Computed values

SevenNet-0 (machine-learned potential) predicts that a neutral V_S center (site 1 of 3) in monoclinic BaMgSiS4 (space group #11) (28 atoms per supercell, pure elements as reference) has a defect formation enthalpy ΔHf of 1.87 eV.